- 2H-MoSe2 (P63/mmc) with Br on 1% of the Se sites (3.2×10²⁰ cm⁻³), bulk layered crystal, periodic array of neutral dopants, at the undoped r2SCAN+rVV10 lattice, no spin-orbit coupling: r2SCAN on r2SCAN+rVV10 geometries (remark: the same calculation in HSE06 missed its lab check; the sampled k-points may miss some valleys) electron effective mass from the plasma frequency (undoped host in jellium, same n) 0.636 mₑ, unscreened plasma energy E_p of the undoped host with an equal conduction-electron density on a uniform positive background 0.837 eV
- tantalum heminitride (Ta2N) (space group P-3m1), self-supporting film (orientation (01-11), thickness 1.87 nm), slab of 24 atomic planes cleaved to leave Ta 0.18 Å above the underlying N plane on each face, conduction along [11-2-3] at 300 K: PBEsol + non-self-consistent spin-orbit coupling on rescaled r2SCAN geometries (remark: not checked against measurements) ballistic conductance per unit width for a Fermi level shift of -0.2 eV 10.5 G₀/nm, ballistic conductance per unit width for a Fermi level shift of -0.1 eV 11.1 G₀/nm, ballistic conductance per unit width for a Fermi level shift of +0.1 eV 13.7 G₀/nm, ballistic conductance per unit width for a Fermi level shift of +0.2 eV 15.0 G₀/nm
- Al3Ru2 (space group I4/mmm), B bound to the Ru vacancy, B–vacancy complex with 4 Ru and 1 Al neighbours plus one Al-on-Ru antisite, vacancy formation included, μ_B = α-rhombohedral B, μ_Ru = pure Ru: r2SCAN meta-GGA (remark: not checked against measurements) solution energy without ZPE correction 2.36 eV
- amorphous In-Ga oxide (In:Ga = 1:5), O atom (bonded to 1 In and 2 Ga at 1.97 to 2.10 Å), defect-free, quenched sample 4: r2SCAN with semicore states (remark: such values missed their lab check; a learned potential made the glass) ¹⁷O quadrupole coupling constant (C_Q) 5.02 MHz